compound  symmetry  system  functional  remark  electron band mass [m_e]  lab value
PbBi2Ta2O9  I4/mmm  -  PBEsol  -  0.44  -
BaSrPb4O6  Amm2, no. 38  lattice parameters set to BaSrSn4O6 values  r2SCAN  -  0.31  -
Hf2Zr2S5Se3  Pm, no. 6  [100], [010] shear strain component = +1.5%  r2SCAN+D3(BJ)  -  0.48  -
C10H12O8  P-1  at 6 GPa  mBJ  -  5.06  -
RbCrSe2O8  P-3, no. 147  lattice parameters set to RbCrS2O8 values  vdW-DF2  doubtful  3.24  -
C2BrNO  P-1, no. 2  lattice parameters set to C2ClNO values  rev-vdW-DF2  -  2.05  -
ZnAs2Te  R3m, no. 160  biaxial ε∥ = -0.5%, (0001) plane  r2SCAN+D3(BJ)  doubtful  0.34  -
brannerite-type ZnV2O6  -  biaxial ε∥ = +1.5%, (010) plane  PBEsol  doubtful  1.59  -
Cu2AlGaSSe3  P1  -  WC  -  0.10  -
Cd5ZnSSe5  P3m1  -1% biaxial strain in the (0001) plane  PBEsol  -  0.06  -
KBaAs  P-62m  on the lattice of KBaSb  MN12-SX  -  0.18  -
Mo2S3Te  -  two-dimensional structure  WC  -  0.62  -
MnSe  R-3m  -  r2SCAN+rVV10  -  0.94  -
BeZn3Se2Te2  Pmm2, no. 25  -  PBEsol  -  0.12  -
Sc2Hg3Sb4  P-43m, no. 215  +1.2% uniaxial deformation along [110]  revTPSS  -  0.42  -
SnCdSeTe  P63mc, no. 186  -  LDA  doubtful: the gap is so narrow that the bands may be inverted  0.27  -
BaPbTiSe4  P21/m, no. 11  -  LAK  -  0.74  -
Nb3SbO8F4  Pmm2  -  r2SCAN  doubtful  0.66  -
stillwellite-type PbBPO5  -  -  r2SCAN  -  0.81  -
CFN  Imm2, no. 44  -  LDA  -  0.87  -
RbBe4As3  P4/mmm, no. 123  -  PBEsol  -  0.37  -
SnGeSi3  C2/m, no. 12  -  r2SCAN  -  0.24  -
brookite TiO2  Pbca  -0.75% uniaxial strain along [100]  r2SCAN  -  1.42  unstrained TiO2 (anatase, I41/amd): electron mass 1 m_e (approximate)
Cs2MnF5  P4/mmm, no. 123  (001)-plane biaxial strain: +1.5%, cell clamped out of plane  PBEsol  not the ground state; doubtful: the gap is so narrow that the bands may be inverted  3.57  -
InSiS3  P-31m, no. 162  -  TASK  doubtful  0.31  -
CsCl-type BaO  -  -  LDA  -  0.42  BaO (phase not stated): electron mass 0.86 m_e (500 to 700 K, polaron, Hall mobility)
YInPt2O7  Imma, no. 74  -  HSE06  -  1.52  -
Sr2ScNbO6  P4/mcc  -  vdW-DF2  doubtful  0.90  -
MgZnPbMnO6  R3, no. 146  -  r2SCAN+rVV10  -  0.86  -
Cs6OSe2  P-3m1  on the lattice of Rb6OSe2  HSE06  -  0.46  -
C12H14Cl4N4O2Pt  P-1, no. 2  at a pressure of 6 GPa  rVV10  -  2.23  -
PtS  P42/m, no. 84  [100], [001] shear strain component = +2.25%  PBEsol  doubtful: the gap is so narrow that the bands may be inverted  0.79  -